[r2SCAN] a-InGaZnO (In:Ga:Zn = 1:1:2), Ga atom (bonded to 5 O at 1.93 to 1.99 Å), no defects, quench #6 (remark: such values missed their lab check; a learned potential made the glass): quadrupole coupling C_Q of ⁷¹Ga = 11.2 MHz, field-gradient asymmetry η = 0.88
[HSE06 on r2SCAN+rVV10 geometries] unsupported (100) nanosheet comprising 6 cationic layers of antipolar Pbca-HfO2, uncapped and unpassivated, modeled in a 1×2 cell, hkl referred to a 10.0 × 5.2 × 5.0 Å unit cell (remark: not checked against measurements; the k-mesh can miss a band edge): ionisation energy (mean of both faces) = 8.16 eV, electron affinity (mean of both faces) = 2.78 eV, computed band gap (counting any surface states) = 5.38 eV
[HSE06] zinc-blende InP, Ir incorporated on the In sublattice: lowest stable charge = -1 e
[r2SCAN+rVV10] a-Si3N4 with 4.3 NH2/nm² and 4.3 NH/nm², etch step (*N)3SiF + HF(g) + NH3(g) → (*N)2SiF2 + *NH + NH3(g) (HF breaking the Si-N back bond, with NH3 as the proton's relay), at the silicon atom that originally has one 1.60 Å Si-F bond and 1.73, 1.76 and 1.78 Å Si-N bonds, losing the 1.73 Å bond, 1.16 nm² per cell (remark: one patch of a glass that a learned potential made; one site of one small amorphous model; the surface is metastable, as it has a lower form): computed gap of the thin slab with its surface states (before the step) = 3.88 eV
[CCSD(T)//ωB97X-D3(BJ)] gas-phase dissociative ionization e⁻ + SnMe3 → SnMe2⁺ + CH3 + 2 e⁻ (remark: not checked against measurements): thermochemical threshold energy at 0 K = 9.40 eV
[optB88-vdW//rev-vdW-DF2] reaction Ru(Me-amd)2(CO)* → Ru(Me-amd)(CO)* + Me-amd* on Ru(10-11), Me-amd: N,N'-dimethylacetamidinate (remark: this method puts whole depositions too far uphill; close to its periodic image, so may depend on the cell's size): reaction energy (each species adsorbed separately) = -0.41 eV
[RPBE] L12 PdCu3 (#221) (remark: not checked against measurements): Fermi surface area summed over both spins = 35.8 Å⁻², mean Fermi velocity = 7.83 ×10⁵ m/s, density of states at the Fermi level = 0.442 states/(eV atom)
[optB88-vdW//r2SCAN+rVV10] bare W(110), reaction Mo(CO)6 → Mo(CO)5* + CO* at a full inhibitor layer of butylphosphonic acid (bound by BuPO3H2 → PC4H10O3* + ½ H2; 5.4 per nm²), less one molecule per cell,, 1.48 nm² cell (remark: not checked against measurements; a higher saddle may lie on the way; from a constrained structure, not a true saddle; the inhibitors move aside, over an unknown barrier; the reference layer relaxed to a lower form): transition-state energy (relative to the separated reactants) = 2.30 eV, activation barrier (from the adsorbed state) = 3.00 eV, shift of the transition-state energy by the inhibitor (inhibited less uninhibited surface, each at its best site) = 6.80 eV
[HSE06//r2SCAN+rVV10] hydroxylated monoclinic ZrO2 (-111) slab, 4.5 bridging OH per nm², 3.0 OH per nm² replaced by F, simulation cell with a 1.33 nm² cross-section parallel to the surface: shift of the vacuum level from the unmodified surface (against the potential deep in the slab) = 0.41 eV
[LDA] La–Si co-doped polar o-phase Hf0.5Zr0.5O2 (Pca2_1) with La on 6.25% and Si on 3.12% of cation sites, compensated by vacancies on 1.56% of O sites, σ = 0, Zr15Hf14La2SiO63 SQS (one configuration), lowest path found for P reversal of 32 f.u., no constraint on the path (remark: not checked against measurements): switching barrier = 17.4 meV per formula unit
[HSE06 on r2SCAN geometries] a-InGaO (In:Ga = 3:1), In atom (bonded to 6 O; 2.31 Å from the defect) at an O vacancy holding one H (charge +1; as H on metal; the missing O was bonded to 3 In and 1 Ga; nearest metals Ga at 1.8 Å, In at 2.3 Å, In at 2.4 Å, In at 2.8 Å and In at 3.7 Å) (remark: such values missed their lab check, which had only other elements; a learned potential made the glass): quadrupole coupling C_Q of ¹¹⁵In = -364 MHz
[BEEF-vdW on rescaled rev-vdW-DF2 geometries] Al3Sc(111) slab with one Zr atom substituted at the Sc site 0.2 Å below its Al/Sc-terminated surface (remark: the same calculation in rev-vdW-DF2 missed its lab check on pure metals): substitution energy (Zr taken from solid Zr, Sc returned to solid Sc) = -0.23 eV, segregation energy (from the like site 4.9 Å deep, negative if this site is favored) = -0.02 eV